DFT results

| compound | space group | case | experiment | theory | result |
|---|---|---|---|---|---|
| La$_{4}$Ga$_{6}$O$_{15}$ | Ima2, orthorhombic | - | - | DFT-PBEsol | calculated lowest direct bandgap 3.13 eV |
| Hf$_{2}$CAs | P6$_{3}$/mmc, hexagonal | - | - | DFT-r2SCAN | ΔE$_{f}$ -1.12 eV atom⁻¹ |
| RuGa$_{2}$ | Fddd, orthorhombic | temperature: 600, bands: hse06, carriers: holes, doping: 19 | - | AMSET (r²SCAN's bands fitted to HSE06's, with spin-orbit coupling) | AMSET hole drift mobility at T = 600 K 222 cm2/V·s; hole drift mobility along the second-best axis at T = 600 K from AMSET 164 cm2/V·s; POP share of the total hole scattering rate at 600 K (pure crystal) 98 %; intrinsic hole–polar-phonon scattering rate at 600 K 38.0 per ps; hole mobility at p = 10¹⁹ cm⁻³ and 600 K (AMSET) 312 cm2/V·s; AMSET electrical conductivity at 600 K for a hole concentration of 10¹⁹ cm⁻³ 500 S/cm |
| GeS$_{2}$ | P4$_{2}$/nmc, tetragonal | - | GeS2 (amorphous): bulk modulus 13.5 GPa | r²SCAN+D4 | compression modulus 33 GPa |